DFT results

SnCu (Cmcm, no. 63); mBEEF; calculated electronic band gap 0.0 eV